DFT results

Compound	Symmetry	System	Method	Result
HfZnN2	P3m1, #156	-	PET-OMAD-S+D3(BJ) (machine-learned potential)	bulk modulus 207 GPa
Ag2CaSe4	I41/a, #88	at p = 1 GPa	r2SCAN-L	density of states within about 0.4 eV of the Fermi level 0.354 states/eV per atom
WMgN2	P63/mmc, #194	-	r2SCANh	calculated band gap 1.7 eV
Ga6N2P3As	P3m1, #156	shear strain of +4.5% between the [1-100] and [0001] directions	PBEsol	energy relative to the unstrained cell 4.957 meV/atom; shear stress 1.991 GPa
PtVS3Se	P3m1, #156	NSP calculation	r2SCAN+D3(BJ)	density of states within about 0.4 eV of the Fermi level 0.438 states/eV per atom; energy relative to the ferromagnetic start 244.1 meV per V atom
In5C3N	P63mc	-0.75% biaxial strain in the (10-10) plane	PBEsol	energy relative to the unstrained cell 0.891 meV/atom; mean in-plane stress, positive in tension -1.228 GPa
Mg3Sr2BaO6	C2, #5	shear strain of +3% between the [100] and [010] directions	HSE06	calculated smallest direct gap 4.801 eV; hole mass (harmonic mean over directions) 2.772 m_e; energy relative to the unstrained cell 1.892 meV/atom; shear stress 1.278 GPa
GaInSSe	Pmn21, #31	biaxially strained by -1% in the (001) plane	GLLB-SC	hole mass (harmonic mean over directions) 0.750 m_e